First-principles data

With HSE, we obtain for Ti on Hf's site next to interstitial N in monoclinic HfO2 (P21/c) (charge +2, spin 1/2, about C1 symmetry, nucleus: O with 1 N at 1.35 Å, 1 Ti at 2.18 Å and 2 Hf at 2.30 to 2.43 Å, 1.35 Å from the atom with the most spin) a l = 1 component of the spin population in the atom's PAW sphere of 0.100 electrons.
Calculations on Ti on Hf's site next to Y on Zr's site in HfZrO4 (Pc) (polar orthorhombic phase, Hf and Zr in alternate (001) planes, charge 0, spin 1/2, about C1 symmetry, nucleus: O with 1 Ti at 2.03 Å, 1 Hf at 2.11 Å, 1 O at 2.23 Å and 1 Y at 2.38 Å, with the most spin) with HSE (remark: a lower, rearranged state exists) yield a l = 1 component of the spin population in the atom's PAW sphere of 0.420 electrons.
With HSE, we obtain for the Al-Be pair (AlB–BeB) in h-BN (P6_3/mmc, no. 194) (at the measured lattice, charge +1, spin 1, about C1 symmetry, nucleus: Be with 3 N at 1.55 to 1.58 Å, part of the defect, 1.58 Å from the atom with the most spin) a l = 1 component of the spin population in the atom's PAW sphere of -0.005 electrons.
With HSE, we obtain for the C-Zn pair (CO–ZnAl) in corundum (Al2O3) (charge +2, spin 1/2, about C1 symmetry, nucleus: O with 4 Al at 1.84 to 1.97 Å, 2.62 Å from the atom with the most spin) a l = 1 component of the spin population in the atom's PAW sphere of 0.021 electrons.